Crystal & System & Theory & Remark & Result \\
\hline
α-cristobalite SiO$_2$(101) slab with 4.9 single Si–OH groups per square nanometer of surface & reaction O-In(NMe2)2* + H2O → O-In(NMe2)(OH)* + HNMe2 (co-reactant's ligand exchange; following O-H* + In(NMe2)3 → O-In(NMe2)2* + HNMe2; the grafted In is bonded to one O and one OH of the surface), cell area 1.63 nm² & RPBE//r2SCAN+rVV10 & r2SCAN+rVV10 missed its lab check on barriers; a barrierless path may exist; a lower path may exist; the starting surface has a lower form & intrinsic activation energy (adsorbed state to transition state) 0.24 eV; energy of the activated complex with the isolated reactants taken as zero -0.06 eV; activation barrier for the reverse reaction, starting from the adsorbed products 0.38 eV; overall ΔE‡ including the desorption step (greatest rise from any state to any that follows it) 0.24 eV \\
(0001) face of beta-Si$_3$N$_4$ carrying 6.0 NH$_2$ and 6.0 NH groups per square nanometer & etch step (*N)2(*NH)Si(OCH3) + HF(g) + H2O(g) → (*N)2(*NH)SiF + CH3OH(g) + H2O(g) (HF replacing OCH3, with H2O as the proton's relay), cell area 1.50 nm² & HSE06-D3(BJ)//r2SCAN+rVV10 with a CCSD(T) cluster correction & r2SCAN+rVV10 missed its lab check on barriers; a lower path may exist; a proton is already shared or passed in the adsorbed state & barrier height ΔE‡ above the adsorbed pre-reaction complex 1.79 eV \\
otherwise clean Ge(001) surface in its 2×1 reconstruction under −1.5% in-plane strain & reaction GeH3* → GeH2* + H* (decomposition of an adsorbed fragment; the group's H moves to a surface Ge atom that is three or more bonds from its site) at the two atoms of one dimer (Ge-GeH3 and Ge-H), 2.48 nm² supercell & RPBE//r2SCAN+rVV10 & r2SCAN+rVV10 missed its lab check on barriers; a lower path may exist & forward reaction barrier, E$_a$,fwd 1.33 eV; reverse activation energy 0.61 eV \\
(2×1)-reconstructed Si(100) surface with each dimer atom capped by a single F & etch step (*Si)2(*SiF)SiF + NF3(g) → (*Si)(*SiF)SiF2 + *Si(NF2) (NF3 breaking the Si-Si back bond), cell area 1.18 nm² & RPBE//r2SCAN+rVV10 & r2SCAN+rVV10 missed its lab check on barriers; a lower path may exist; other bonds change too & barrier height ΔE‡ above the adsorbed pre-reaction complex 0.51 eV; transition-state energy minus the sum of the isolated reactant energies 0.77 eV; reverse activation energy 1.43 eV; overall activation energy (maximum energy increase from any state to any subsequent state) 0.77 eV \\